compound & symmetry & theory & Tc within anisotropic Migdal-Eliashberg theory at the r2SCAN level [K] & measured \\
\hline
La$_{2}$ZnSb$_{4}$ & P-4m2 & anisotropic Eliashberg theory in r2SCAN & 1.2 & - \\
B1 niobium carbide & - & anisotropic Eliashberg theory in r2SCAN & 16.8 & superconducting temperature = 10.1 K (NaCl type) \\
ordered Hf$_{0.5}$Zr$_{0.5}$Mo$_{2}$ & F-43m & anisotropic Eliashberg theory in r2SCAN & 0.0 & - \\
MgHf$_{3}$O & Cmcm & anisotropic Eliashberg theory in r2SCAN & 0.3 & - \\
Ho5BeS4 & I4/m & anisotropic Eliashberg theory in r2SCAN & 0.0 & - \\
Tb$_{6}$In$_{2}$C & Fm-3m & anisotropic Eliashberg theory in r2SCAN & 2.1 & - \\
Yb$_{2}$Zn$_{17}$ & R-3m & anisotropic Eliashberg theory in r2SCAN & 0.2 & - \\
LiPd$_{3}$In$_{4}$ & R-3m & anisotropic Eliashberg theory in r2SCAN & 1.0 & - \\